Computed values

Compound & Space group & System & experimental value & Functional & Remark & Result \\
\hline
Si5 Sn1 & No. 119 & - & - & r²SCAN & - & hole mass (harmonic mean over directions) 0.191 m_e \\
anatase TiO2 & No. 141 & -1% biaxial strain in the (001) plane & unstrained TiO2 (anatase, I41/amd): hole mass = 0.8 m_e (298 K) & r²SCAN & - & hole mass (harmonic mean over directions) 1.507 m_e; energy relative to the unstrained cell 2.299 meV/atom; mean in-plane stress, positive in tension -3.051 GPa \\
InBPSb & R3m & - & - & LDA+SOC & doubtful: the gap is so narrow that the bands may be inverted & hole mass (harmonic mean over directions) 0.132 m_e \\
Al1 H1 Si1 Sr1 & No. 156 & - & - & LDA & - & hole mass (harmonic mean over directions) 0.420 m_e \\
rock salt BaSe & - & - & - & PBEsol+SOC & - & hole mass (harmonic mean over directions) 0.401 m_e \\
fluorite CdF2 & No. 225 & on the lattice of CaF2 & - & WC & - & hole mass (harmonic mean over directions) 2.721 m_e \\
B6P & R-3m & +2.4% biaxial strain in the (0001) plane, other dimensions held & - & WC & doubtful & hole mass (harmonic mean over directions) 0.700 m_e \\
NaCl-type SrSe & - & -1.6% uniaxial strain along [110] & - & r2SCAN+D3(BJ) & - & hole mass (harmonic mean over directions) 0.464 m_e; energy relative to the unstrained cell 1.873 meV/atom; uniaxial stress, positive in tension -1.087 GPa \\
Se1 Zn1 & - & -2% uniaxial strain along [001] & unstrained Se1 Zn1 (F-43m): hole mass = 0.6 m_e (density-of-states) & WC & - & hole mass (harmonic mean over directions) 0.207 m_e; energy relative to the unstrained cell 1.547 meV/atom; uniaxial stress, positive in tension -1.008 GPa \\
rock salt MgS & No. 225 & - & - & GGA-PBEsol & - & hole mass (harmonic mean over directions) 0.483 m_e; highest zone-centre vibration of the computed cell 306.7 cm⁻¹ \\
layered LiCoO2 & R-3m & -2% biaxial strain in the (10-10) plane & - & WC & doubtful & hole mass (harmonic mean over directions) 3.728 m_e \\
cubic BAs & - & -0.8% biaxial strain in the (111) plane & - & GGA-PBE & - & hole mass (harmonic mean over directions) 0.234 m_e \\
ScInN2 & I-42d & - & - & LDA & - & hole mass (harmonic mean over directions) 1.608 m_e \\
Mg1 Te2 Zn1 & No. 115 & +0.5% biaxial strain in the (001) plane & - & PBE+D3 & - & hole mass (harmonic mean over directions) 0.270 m_e; energy relative to the unstrained cell 0.234 meV/atom; mean in-plane stress, positive in tension 0.236 GPa \\
Ga1 P1 & - & +1.6% biaxial strain in the (001) plane, other dimensions held & unstrained Ga1 P1 (F-43m): hole mass = 0.5 m_e (298 K) & GGA-PBE & - & hole mass (harmonic mean over directions) 0.198 m_e; energy relative to the unstrained cell 5.997 meV/atom; mean in-plane stress, positive in tension 2.684 GPa \\
Ga1 N2 Y1 & No. 156 & - & - & GGA-PBE & doubtful & hole mass (harmonic mean over directions) 1.631 m_e \\